Calculated properties

[HSE12] Mn4Fe2Si3Ge3 (space group Imm2, orthorhombic) (remark: doubtful: it includes the strain energy of another functional's geometry): mixing energy relative to Mn2FeGe3 and Mn2FeSi3 in the Cmmm structure = 31.83 meV/atom